Compound & Space group & Functional & Remark & Result \\
\hline
Ba2IrBiO6 & P-1 & MACE-MPA-0 (machine-learned potential) & - & heat of formation -1.87 eV atom⁻¹ \\
CsScCdBr6 & P312 & r2SCAN meta-GGA & doubtful & average electron effective mass 1.42 m_0 \\